Simulation summary

Crystal & Space group & Functional & Remark & Formation energy referenced to the Imma phases of AgBiI4 and LiBiI4 [meV per atom] \\
\hline
lithium silver bismuth iodide (LiAgBi2I8) & C2/m & r²SCAN & doubtful: the cell and its end members may not have kept one structure & 0.818 \\